Simulation summary

According to r2SCAN, ScLaBiFeO6 in R3 (remark: not the ground state) has an average volume per atom of 13 Å³/atom. According to r2SCAN, Sr<sub>2</sub>SbTaO<sub>6</sub> in P4/mmm (at 8 GPa) has an average volume per atom of 14 Å³/atom.